DFT results

Q: What does r2SCAN + T-matrix and Boltzmann transport give for a Sn_P center in zinc blende AlP (charge -1, no free-carrier scattering, 1e20 defects/cm³) (remark: this method missed its lab check on dopants that give free carriers; the defect's scattering is probably a little low)?
A: The relative reduction in κ_ph (300 K) is 60 % and the additional thermal resistivity at room temperature is 14 m K/kW.

Task: estimate the HSE06 (partly with r2SCAN force constants) + T-matrix and Boltzmann transport result for a S_C center in diamond (C) (charge +1, 1 unpaired electron, no free-carrier scattering, 1e20 defects/cm³) (remark: the same calculation in r2SCAN missed its lab check on dopants that give free carriers; leaves out scattering by the defect's spin or reorientation; from a small supercell, whose images affect the defect strongly; the force constants are rough).
Answer: relative reduction in κ_ph (300 K) 75 % and additional thermal resistivity at room temperature 1.1 m K/kW